| Crystal | Symmetry | Theory | net spin moment [μB/atom] |
|---|---|---|---|
| NiCdO2 | R-3m | r2SCAN+U | 0.00 |
| Ru2BaB2 | I4/mmm | r²SCAN | 0.00 |
| Sc3Cd2SbS8 | R-3m | HSE | 0.00 |
| Cs(OF2)(PF6) | P21/m | r2SCAN+rVV10 | 0.00 |
| AgNa5P2 | Pmn21 | r²SCAN | 0.00 |
| Y8AuP3S4 | R-3m | r²SCAN | 0.00 |
| TiS | I41md | r²SCAN | 0.00 |
| MgLiB2H | R3m | GGA-PBEsol | 0.00 |
| MoTiC2 | R-3m | r²SCAN | 0.00 |
| AlZn4Cu5 | P4/m | r²SCAN | 0.00 |
| HgBa2SbO6 | Fm-3m | r2SCAN+rVV10 | 0.00 |
| Hg3Au2Te4 | I-42m | r2SCAN+rVV10 | 0.00 |
| OsSc6Te2 | P-62m | r2SCAN+rVV10 | 0.00 |
| CrC2O4F6 | R-3m | r2SCAN+rVV10 | 0.00 |
| NiGeS | P213 | r2SCAN+rVV10 | 0.00 |
| MgAgSb (magnesium silver antimonide) | P-43m | r²SCAN | 0.00 |